Formula  System  Theory  Remark  Result
a Si vacancy with added H near the interface of SiO2 on the polar faces of 4H-SiC  3.2 Å into the 4H-SiC from interface 1, the Si face, (0001), of 4H-SiC against SiO2  TASK  one site in one model; the same calculation in HSE06 missed its lab check  transition level above valence band of 4H-SiC (-1/-2) 1.69 eV; transition level above valence band of 4H-SiC (-2/-3) 2.32 eV
O vacancy near the (0001)-oriented 4H-SiC/Al₂O₃ interface  4.3 Å into the amorphous Al2O3 from interface 2, the C face, (000-1), of 4H-SiC against Al2O3, at a site bonded to 3 Al  TASK  one site in one model; a metastable level in HSE06; the same calculation in HSE06 missed its lab check  transition level above valence band of 4H-SiC (+1/0) 1.36 eV